1. hydrolytic cleavage of the zirconium–oxygen bond of the ZrO2 model compound ZrF3-OZr(OH)3 by H2O in an aqueous medium, 3 further explicit waters, in pure water, hydrolysis: ωB97M-V/C-PCM//B3LYP-D4 (remark: this method missed its lab check; the change with temperature is unreliable; the metal has fewer neighbors than in many solids, so may react far more easily than its film; the metal may hold too few waters; ωB97M-V's barriers on metals are below measured ones; forms with a further bridge, which can be much lower, were left out) per-bond log10 TST rate (rate in s⁻¹) in water alone at T = 80 °C 5.2, per-bond log10 TST rate (rate in s⁻¹) in water alone at T = 160 °C 6.5
2. hydrolysis of SiF3–OSi(OH)3 (a cluster mimicking SiO2) at the Si–O bond promoted by NH3(aq), 3 further explicit waters, etchant at 1 mol/L, associative path: PBE0-D3(BJ)/SMD//B3LYP-D4 (remark: this method missed its lab check; the change with temperature is unreliable) log10 of the Eyring rate constant per bond (s⁻¹) at 80 °C and 1 M etchant 3.1
3. Ge–Ge bond scission by H2F3⁻ in water for the germanium model cluster GeH2(GeH3)–GeH3, 3 further explicit waters, etchant at 1 mol/L, direct path with no adduct: LC-ωPBE-D3(BJ)/SMD//B3LYP-D4 (remark: this method missed its lab check; the change with temperature is unreliable; ωB97M-V's barriers for Ge and SiGe are far above those from measured etch rates) log10 of the Eyring rate constant per bond (s⁻¹) at 80 °C and 1 M etchant -12.6
4. aqueous cleavage of the Si-Si bond of SiH(OSiH3)2-SiH3 (a cluster model of silicon's native oxide) by water, 3 further explicit waters, in pure water, associative path: PBE0-D3(BJ)/SMD//B3LYP-D4 (remark: this method missed its lab check; the change with temperature is unreliable) per-bond log10 TST rate (rate in s⁻¹) in water alone at T = 80 °C -3.2, per-bond log10 TST rate (rate in s⁻¹) in water alone at T = 160 °C -1.9
5. aqueous reaction of NH3 with Si(NH2)3–NHSiH3 (a molecular model of silicon nitride) to cleave the Si–N linkage, 3 further explicit waters, etchant at 1 mol/L, associative path: PBE0-D3(BJ)/SMD//B3LYP-D4 (remark: this method missed its lab check; the change with temperature is unreliable; ωB97M-V's Si-N barriers are far below those from measured etch rates) log10 of the Eyring rate constant per bond (s⁻¹) at 80 °C and 1 M etchant -3.5
6. aqueous cleavage of the Si-O bond of Si(CH3)(OH)2-OSiH3 (a cluster model of a low-k organosilicate) by NH2OH (by its O), 3 further explicit waters, etchant at 1 mol/L, associative path: ωB97M-V/C-PCM//B3LYP-D4 (remark: this method missed its lab check; the change with temperature is unreliable) log10 of the Eyring rate constant per bond (s⁻¹) at 80 °C and 1 M etchant -3.7
7. aqueous cleavage of the Hf-O bond of Hf(OH)3-OAl(OH)2(H2O) (a cluster model of doped or mixed HfO2) by water, 3 further explicit waters, in pure water, hydrolysis: ωB97M-V/C-PCM//B3LYP-D4 (remark: this method missed its lab check; the change with temperature is unreliable; the metal has fewer neighbors than in many solids, so may react far more easily than its film; the metal may hold too few waters; ωB97M-V's barriers on metals are below measured ones; forms with a further bridge, which can be much lower, were left out) per-bond log10 TST rate (rate in s⁻¹) in water alone at T = 80 °C 0.1, per-bond log10 TST rate (rate in s⁻¹) in water alone at T = 160 °C 2.2
8. aqueous Si(NHSiH3)2(OH)-OSiH3 + HF reaction (Si–O cleavage, silicon oxynitride cluster model), 3 further explicit waters, etchant at 1 mol/L, associative path: LC-ωPBE-D3(BJ)/SMD//B3LYP-D4 (remark: this method missed its lab check; the change with temperature is unreliable) log10 of the Eyring rate constant per bond (s⁻¹) at 80 °C and 1 M etchant 3.1
9. Si–N acid hydrolysis with H3O⁺(aq) at Si(NH2)2-NH in cyclo-Si(NH2)2NH(SiH2NH)2 (Si3N4 cluster model), 3 further explicit waters, etchant at 1 mol/L, associative path: PBE0-D3(BJ)/SMD//B3LYP-D4 (remark: this method missed its lab check; the change with temperature is unreliable; probably overstates the barrier, as another protonated group would leave first; another path, with a much lower barrier, may be taken instead; ωB97M-V's Si-N barriers are far below those from measured etch rates) log10 of the Eyring rate constant per bond (s⁻¹) at 80 °C and 1 M etchant 3.8, log10 of the Eyring rate constant per bond (s⁻¹) at 160 °C and 1 M etchant 5.2
10. Ge–Ge bond scission by OH⁻ in water for the germanium model cluster GeH(GeH3)2–GeH3, 3 further explicit waters, etchant at 1 mol/L, direct path with no adduct: PBE0-D3(BJ)/SMD//B3LYP-D4 (remark: this method missed its lab check; the change with temperature is unreliable; ωB97M-V's barriers for Ge and SiGe are far above those from measured etch rates) log10 of the Eyring rate constant per bond (s⁻¹) at 80 °C and 1 M etchant -5.3
11. aqueous cleavage of the Si-Si bond of SiH2-SiH2 in the ring SiH2(SiH2)3 (a cluster model of amorphous silicon) by HF, 3 further explicit waters, etchant at 1 mol/L, associative path: r2SCAN-D4/SMD//B3LYP-D4 (remark: this method missed its lab check; the change with temperature is unreliable) log10 of the Eyring rate constant per bond (s⁻¹) at 80 °C and 1 M etchant 1.4
12. the aqueous cleavage of the Si-Si bond of SiH2(OH)-SiH(SiH3)2 (a cluster model of silicon) by F⁻, 3 further explicit waters, etchant at 1 mol/L, associative path: r2SCAN-D4/SMD//B3LYP-D4 (remark: this method missed its lab check; the change with temperature is unreliable) log10 of the Eyring rate constant per bond (s⁻¹) at 80 °C and 1 M etchant 6.0
13. Si–Ge bond oxidation in SiH2(OH)-GeH3 (SiGe model cluster) by aqueous HO2⁻, 3 further explicit waters, etchant at 1 mol/L, multistep oxidation: ωB97M-V/C-PCM//B3LYP-D4 (remark: this method missed its lab check; the change with temperature is unreliable; ωB97M-V's barriers for Ge and SiGe are far above those from measured etch rates) log10 of the Eyring rate constant per bond (s⁻¹) at 80 °C and 1 M etchant 8.1
14. hydrolytic splitting of the silicon–oxygen bond of SiF3-OH with water as solvent, 3 further explicit waters, in pure water, associative path: ωB97M-V/C-PCM//B3LYP-D4 (remark: this method missed its lab check; the change with temperature is unreliable) per-bond log10 TST rate (rate in s⁻¹) in water alone at T = 80 °C 8.4, per-bond log10 TST rate (rate in s⁻¹) in water alone at T = 160 °C 7.7
15. Ga–O bond cleavage in the Ga silicate cluster model [Ga(OH)3-OSi(OH)3]⁻ by OH⁻ in aqueous solution, 3 further explicit waters, etchant at 1 mol/L, hydrolysis: r2SCAN-D4/SMD//B3LYP-D4 (remark: this method missed its lab check; the change with temperature is unreliable; continuum solvation is poor at so high a charge; the metal has fewer neighbors than in many solids, so may react far more easily than its film; the metal may hold too few waters; ωB97M-V's barriers on metals are below measured ones; forms with a further bridge, which can be much lower, were left out) log10 of the Eyring rate constant per bond (s⁻¹) at 80 °C and 1 M etchant 7.3
16. the aqueous oxidation of the Si-H bond of Si(GeH3)(SiH3)(OH)-H (a cluster model of SiGe) by H2O2, 3 further explicit waters, etchant at 1 mol/L, multistep oxidation: r2SCAN-D4/SMD//B3LYP-D4 (remark: this method missed its lab check; the change with temperature is unreliable) log10 of the Eyring rate constant per bond (s⁻¹) at 80 °C and 1 M etchant 0.7
17. the aqueous cleavage of the Si-Br bond of SiH3-Br by OH⁻, 3 further explicit waters, etchant at 1 mol/L, direct path with no adduct: LC-ωPBE-D3(BJ)/SMD//B3LYP-D4 (remark: this method missed its lab check; the change with temperature is unreliable; rough, as its top isn't a saddle) log10 of the Eyring rate constant per bond (s⁻¹) at 80 °C and 1 M etchant 7.1
18. the aqueous cleavage of the Ga-N bond of [Ga(OH)3-NH2]⁻ (a cluster model of GaN in an alkali) by F⁻, 3 further explicit waters, etchant at 1 mol/L, a path on which the metal first binds the new group: LC-ωPBE-D3(BJ)/SMD//B3LYP-D4 (remark: this method missed its lab check; the change with temperature is unreliable; continuum solvation is poor at so high a charge; the metal has fewer neighbors than in many solids, so may react far more easily than its film; the metal may hold too few waters; ωB97M-V's barriers on metals are below measured ones) log10 of the Eyring rate constant per bond (s⁻¹) at 80 °C and 1 M etchant 3.6
19. the aqueous cleavage of the Ge-Si bond of GeH2(SiH3)-SiH3 (a cluster model of SiGe) by HO2⁻ (keeping its O-O bond), 3 further explicit waters, etchant at 1 mol/L, direct path with no adduct: ωB97M-V/C-PCM//B3LYP-D4 (remark: this method missed its lab check; the change with temperature is unreliable; rough, as its top isn't a saddle; ωB97M-V's barriers for Ge and SiGe are far above those from measured etch rates) log10 of the Eyring rate constant per bond (s⁻¹) at 80 °C and 1 M etchant -5.0
20. reaction of the F⁻ anion with Ge(SiH3)(OH)2–SiH3 (model compound for SiGe) that cleaves the Ge–Si linkage in water, 3 further explicit waters, etchant at 1 mol/L, associative path: LC-ωPBE-D3(BJ)/SMD//B3LYP-D4 (remark: this method missed its lab check; the change with temperature is unreliable; ωB97M-V's barriers for Ge and SiGe are far above those from measured etch rates) log10 of the Eyring rate constant per bond (s⁻¹) at 80 °C and 1 M etchant -9.8
21. acidic Si–O hydrolysis (cluster: Si(OH)3-OSiH3, model for: SiO2, etchant: aq. H3O⁺), 3 further explicit waters, etchant at 1 mol/L, associative path: r2SCAN-D4/SMD//B3LYP-D4 (remark: this method missed its lab check; the change with temperature is unreliable; probably too high, as the hydronium must stay beside the bond) log10 of the Eyring rate constant per bond (s⁻¹) at 80 °C and 1 M etchant -0.8, log10 of the Eyring rate constant per bond (s⁻¹) at 160 °C and 1 M etchant -0.2
22. the aqueous cleavage of the Ge-Ge bond of Ge(OH)3-GeH3 (a cluster model of germanium) by HF, 3 further explicit waters, etchant at 1 mol/L, associative path: PBE0-D3(BJ)/SMD//B3LYP-D4 (remark: this method missed its lab check; the change with temperature is unreliable; ωB97M-V's barriers for Ge and SiGe are far above those from measured etch rates) log10 of the Eyring rate constant per bond (s⁻¹) at 80 °C and 1 M etchant -11.1
23. Si-N bond-breaking reaction in wet etching of silicon nitride by aqueous F⁻ (cluster model Si(OH)3-NHSiF3), 3 further explicit waters, etchant at 1 mol/L, associative path: r2SCAN-D4/SMD//B3LYP-D4 (remark: this method missed its lab check; the change with temperature is unreliable; ωB97M-V's Si-N barriers are far below those from measured etch rates) log10 of the Eyring rate constant per bond (s⁻¹) at 80 °C and 1 M etchant 1.5
24. breaking of the Sn-O bond in a cluster model of SnO2, Sn(OH)2F-OSn(OH)3, on reaction with OH⁻ in the aqueous phase, 3 further explicit waters, etchant at 1 mol/L, hydrolysis: PBE0-D3(BJ)/SMD//B3LYP-D4 (remark: this method missed its lab check; the change with temperature is unreliable; the metal has fewer neighbors than in many solids, so may react far more easily than its film; the metal may hold too few waters; ωB97M-V's barriers on metals are below measured ones; forms with a further bridge, which can be much lower, were left out) log10 of the Eyring rate constant per bond (s⁻¹) at 80 °C and 1 M etchant 6.4
25. the aqueous cleavage of the Y-O bond of YCl2(H2O)-OY(OH)2(H2O) (a cluster model of Y2O3) by OH⁻, 3 further explicit waters, etchant at 1 mol/L, hydrolysis: LC-ωPBE-D3(BJ)/SMD//B3LYP-D4 (remark: this method missed its lab check; the change with temperature is unreliable; rough, as its top isn't a saddle; the metal has fewer neighbors than in many solids, so may react far more easily than its film; the metal may hold too few waters; ωB97M-V's barriers on metals are below measured ones; forms with a further bridge, which can be much lower, were left out) log10 of the Eyring rate constant per bond (s⁻¹) at 80 °C and 1 M etchant 5.3
26. the aqueous cleavage of the B-O bond of B(OH)F-OSi(OH)3 (a cluster model of borosilicate glass) by HF with H3O⁺, 3 further explicit waters, etchant at 1 mol/L, its parts already together, associative path: r2SCAN-D4/SMD//B3LYP-D4 (remark: this method missed its lab check; the change with temperature is unreliable; rough, as its top isn't a saddle) log10 of the reaction rate per bond in 1/s from the Eyring equation at 80 °C with the preassociated etchant complex at 1 M 6.1
27. Ge–Ge bond scission in Ge(GeH3)(OH)2-GeH3 (Ge cluster model) by aqueous OH⁻ in the presence of N(CH3)4⁺, 3 further explicit waters, etchant at 1 mol/L, its parts already together, associative path: r2SCAN-D4/SMD//B3LYP-D4 (remark: this method missed its lab check; the change with temperature is unreliable; ωB97M-V's barriers for Ge and SiGe are far above those from measured etch rates) log10 of the reaction rate per bond in 1/s from the Eyring equation at 80 °C with the preassociated etchant complex at 1 M 3.6
28. aqueous reaction of H3PO4 with Si(NH2)(OH)2–NHSiH3 (a molecular model of silicon nitride) to cleave the Si–N linkage, 3 further explicit waters, etchant at 1 mol/L, associative path: ωB97M-V/C-PCM//B3LYP-D4 (remark: this method missed its lab check; the change with temperature is unreliable; probably overstates the barrier, as another protonated group would leave first; ωB97M-V's Si-N barriers are far below those from measured etch rates) log10 of the Eyring rate constant per bond (s⁻¹) at 80 °C and 1 M etchant 6.7, log10 of the Eyring rate constant per bond (s⁻¹) at 160 °C and 1 M etchant 7.6
29. the aqueous cleavage of the Si-N bond of Si(NH2)3-NH2 (a cluster model of silicon nitride) by HF, 3 further explicit waters, etchant at 1 mol/L, associative path: PBE0-D3(BJ)/SMD//B3LYP-D4 (remark: this method missed its lab check; the change with temperature is unreliable; ωB97M-V's Si-N barriers are far below those from measured etch rates) log10 of the Eyring rate constant per bond (s⁻¹) at 80 °C and 1 M etchant 10.0
30. acid hydrolysis of the Si–C bond in the low-k organosilicate cluster model Si(OSiH3)3-CH3 by aqueous H3O⁺, 3 further explicit waters, etchant at 1 mol/L, direct path with no adduct: PBE0-D3(BJ)/SMD//B3LYP-D4 (remark: this method missed its lab check; the change with temperature is unreliable; probably too high, as the hydronium must stay beside the bond) log10 of the Eyring rate constant per bond (s⁻¹) at 80 °C and 1 M etchant -18.4, log10 of the Eyring rate constant per bond (s⁻¹) at 160 °C and 1 M etchant -14.4
31. breaking of the Si-Sn bond in a cluster model of SiGeSn, SiF3-SnH3, on reaction with OH⁻ in the aqueous phase, 3 further explicit waters, etchant at 1 mol/L, associative path: PBE0-D3(BJ)/SMD//B3LYP-D4 (remark: this method missed its lab check; the change with temperature is unreliable; rough, as its top isn't a saddle) log10 of the Eyring rate constant per bond (s⁻¹) at 80 °C and 1 M etchant 5.9
32. Si–O bond-breaking reaction between HF and the borosilicate glass model anion Si(OH)3-OB(OH)3⁻ under aqueous conditions, 3 further explicit waters, etchant at 1 mol/L, associative path: LC-ωPBE-D3(BJ)/SMD//B3LYP-D4 (remark: this method missed its lab check; the change with temperature is unreliable) log10 of the Eyring rate constant per bond (s⁻¹) at 80 °C and 1 M etchant 2.2